Calculated properties

thermal-mode ALD Rh on Rh(111) (precursor: RhCl3, co-reactant: N2H4), doses: 10 Pa for 2 s then 100 Pa for 10 s, with 5 s purges
functional: a mean-field microkinetic model on r2SCAN+rVV10//rev-vdW-DF2 (worse than guessing on published processes)
remark: this model missed its lab check; the slab's lower magnetic state isn't used
T_low of the atomic layer deposition window, scanned from 50 to 400 °C: 200 °C
ALD window upper limit (scan range 50–400 °C): 325 °C

thermal ALD of Ru on Ru(0001) from Ru(chd)(CO)3, then O2, then H2, doses: 10 Pa for 2 s then 100 Pa for 10 s then 100 Pa for 10 s, with 5 s purges, chd: 1,3-cyclohexadiene
functional: a mean-field microkinetic model on r2SCAN+rVV10//rev-vdW-DF2 (worse than guessing on published processes)
remark: this model missed its lab check; the model has no sink for the precursor's carbon, so any that stays limits growth
T_low of the atomic layer deposition window, scanned from 50 to 400 °C: 125 °C